Calculated properties

amorphous SiO2 with 4.1 OH per nm², reaction O-H* + RuO4 → O-RuO3(OH)* at a full inhibitor layer of pivalic acid (bound by tBuCOOH + OH* → C5H9O2* + H2O; 2.8 per nm²), less one molecule per cell,, 1.45 nm² cell, gas at 10 Pa by transition-state theory on r2SCAN+rVV10 (remark: not checked against measurements; one patch of a glass that a learned potential made; the product can fall back, so it assumes a further step that takes 1 s; the slab has a lower form; with estimated vibrations) => log10 of the net rate per site in s⁻¹, ignoring competing reactions (150 °C) -19.4, log10 of the net rate per site in s⁻¹, ignoring competing reactions (250 °C) -18.0, log10 of the net rate per site in s⁻¹, ignoring competing reactions (350 °C) -17.0